Compound & Space group & System & Theory & Zinc-67 nuclear quadrupole coupling constant (NQCC) [MHz] & Voronoi atomic spin population ρ [electrons] \\
\hline
wurtzite ZnO & - & vacancy-Sn pair (V$_{\mathrm{Zn}}$–Sn$_{\mathrm{Zn}}$), charge +2, spin 1, about Cs symmetry, nucleus: Zn with 4 O at 1.94 to 2.00 Å, 2.0 Å from the atom with the most spin, mean of 2 alike & PBEsol on HSE06 geometries & 11.0 & 0.018 \\
InGaZnO4 & P2/m & Ir on Ga's site, Ga and Zn ordered in rows, charge +1, spin 1/2, about Cs symmetry, nucleus: Zn with 4 O at 1.95 to 2.05 Å, 3.45 Å from the atom with the most spin, mean of 2 alike & PBEsol on HSE06 geometries & 17.7 & 0.011 \\